Simulation summary

Calculations on CaGeP2S6 (P21, monoclinic) with r2SCAN (remark: without LO-TO splitting) yield a top zone-centre optical mode of 648 cm⁻¹.
Calculations on TlBa2TeO6 (R-3) with r2SCAN, for the best-conducting or the mean polarisation yield a threshold energy for interband transitions to give ε″ = 1 (most conductive or averaged polarisation) of 0.54 eV.
With r2SCAN+D4, we obtain for Th2AsO5F (P-1, triclinic) a frequency of the lowest-lying optic mode at the zone centre of 65 cm⁻¹, a maximum zone-center phonon frequency with LO-TO splitting of 778 cm⁻¹ and a minimum principal static dielectric constant εs,min of 7.03.
Calculations on LiTi2O3(OH)3 (Cm, monoclinic) with r2SCAN yield a formation energy from the elements of -2.35 eV/atom.
With r2SCAN, we obtain for NaSbTe2 (P63/mmc) an atomic volume of 32.5 Å^3/atom.
With rev-vdW-DF2, we obtain for In4NbMoS4 (Pm, monoclinic) a formation energy from the elements of -0.68 eV/atom.
Calculations on Nb4SnB2S (P-6m2, hexagonal) with PBEsol, fully quasi-harmonic yield a PBEsol orientation-averaged coefficient of linear thermal expansion α at 300 K in the full quasiharmonic approximation of 6.7 10⁻⁶/K.
Calculations on Li2TlAlS4 (I-42m, tetragonal) with mBJ yield a calculated offset of the smallest direct gap above Eg from the modified Becke–Johnson (mBJ) potential of 0.10 eV.
With r2SCAN, we obtain for ZnGaAl2Sb4 (I-42m, tetragonal) a ρ of 4.86 g cm⁻³, a ΔE vs. competing phases of 43 meV per atom, a cohesive energy Ec of 2.87 eV/atom and a Fermi-level density of states of 0.36 per eV per atom.
With r2SCAN+U, we obtain for LiNi2FeO4 (P4/mmm, tetragonal) a net spin moment of 0.00 μB/atom.
With r2SCAN, we obtain for PtPb2 (I4/mcm, tetragonal) a formation energy from the elements of -0.17 eV/atom.
With r2SCAN+rVV10, we obtain for In3SbTe2 (indium antimony telluride) (P-3m1, trigonal) a planar-surface αs of 40 %, a negative of the ratio of the real to the imaginary part of the permittivity at 633 nm of 0.00, a reflectance R at λ = 633 nm of 50 %, a visible light transmission (VLT) at 10 nm film thickness of 16 % and a reflectance contrast between polarisations at 633 nm of 0 points.
With r2SCAN, we obtain for KAgO (Cmme, orthorhombic) a net spin moment of 0.00 μB/atom.
Calculations on HoCu3S3 (R-3, rhombohedral) with r2SCAN+rVV10 yield an atomic volume of 17.0 Å^3/atom.
Calculations on HfNiBi (F-43m, cubic) with LDA yield a formation energy from the elements of -0.29 eV/atom.
With PBEsol, we obtain for Au4TlPbSb2 (Pm, monoclinic) a net spin moment of 0.00 μB/atom.
Calculations on LiBi (P4/mmm, tetragonal) with r2SCAN+rVV10 yield a ρ of 7.63 g cm⁻³, a ΔE vs. competing phases of 11 meV per atom, a cohesive energy Ec of 2.49 eV/atom and a Fermi-level density of states of 0.31 per eV per atom. In experiments on LiBi (P4/mmm), the density is 7.43 g/cm³ (tetragonal, X-ray).
With r2SCAN, we obtain for CaBe2P2 (P-3m1, trigonal) a hole effective mass in the heaviest direction of 0.63 m_e, an energy separation to the next band at the valence band maximum of 0.00 eV, a smallest vertical gap to the next band up among states near the conduction band edge of 1.01 eV, a smallest energy separation to the next band among states near the valence band maximum of 0.00 eV, an abs(Ec↑ − Ec↓) of 0.00 eV and an absolute VBM offset between spin channels of 0.00 eV.
Calculations on KLa2CuTeS3 (Cmcm, orthorhombic) (element: Cu) with a learned potential, harmonic, on a structure that the potential relaxed and DFT didn't yield a MLIP-predicted lowest ω_opt(Γ) (< 0 if imaginary) of 32 cm⁻¹, a highest Γ-point phonon frequency without LO-TO splitting (machine-learning potential) of 332 cm⁻¹, a lowest cell-doubling zone-boundary phonon frequency (MLIP, imaginary modes shown as negative) of 22 cm⁻¹, an imaginary soft-mode frequency from an ML potential (most negative value, 0 if none) of 0 cm⁻¹, an upper limit of the phonon spectrum predicted by an ML potential of 341 cm⁻¹ and a mean phonon frequency ⟨ω⟩ (MLIP) of 145 cm⁻¹.
Calculations on Tl2Ge2Te3 (C2, monoclinic) with r2SCAN+rVV10 yield a calculated minimum direct band gap of 1.17 eV.
With r2SCAN, we obtain for NaHg (Cmmm, orthorhombic) a second-highest principal plasma energy divided by the highest of 0.93.
With r2SCAN+rVV10 with independent particles and HSE06's gap, we obtain for Cs2PdS2 (Immm) an ion-clamped dielectric constant within the independent-particle approximation (IPA) of 5.33, a variation of the optical absorption onset with polarisation of 0.03 eV, a photovoltaic efficiency limit for an absorber thickness of 500 nm of 4.9 % and an α at λ = 589 nm of 0.00 per μm.
Calculations on LuAgSe2 (P-3m1, trigonal) with r2SCAN+rVV10 yield an ε(0) of 19.9.
With r2SCAN, we obtain for AgNbS2 (P63/mmc, hexagonal) an atomic volume of 19.1 Å^3/atom.
Calculations on Ca7Hg5O6Br12 (P21/m, monoclinic) with r2SCAN+rVV10 yield an atomic volume of 24.7 Å^3/atom.
Calculations on YbB2 (P6/mmm) with r2SCAN yield a ρ of 9.32 g cm⁻³, a ΔE vs. competing phases of 16 meV per atom, a cohesive energy Ec of 5.30 eV/atom and a Fermi-level density of states of 1.57 per eV per atom. In experiments on it, the density is 9.47 g/cm³ (hexagonal, theoretical (X-ray) density).
Calculations on Pd6Tl2B (Fm-3m) with PBEsol yield a formation energy from the elements of -0.32 eV/atom.
Calculations on LiPd5Bi3 (P63/mcm, hexagonal) with r2SCAN+rVV10 yield a calculated bandgap energy of 0.00 eV.
With r2SCAN+rVV10, we obtain for CdCl2-type nickel(IV) oxide an electron effective mass of 0.96 m_e.
Calculations on Na4SbH (Cmc21, orthorhombic) with HSE06 yield a calculated minimum direct band gap of 1.93 eV.
With r2SCAN, we obtain for Na2Be(N3)N (Aea2, orthorhombic) a ρ of 2.20 g cm⁻³, a ΔE vs. competing phases of 55 meV per atom and a cohesive energy Ec of 3.93 eV/atom.
With derived from perturbation theory for the dielectric response (r2SCAN), we obtain for CaI3(SCN) (P-1, triclinic) a birefringence in the layer plane of 0.975.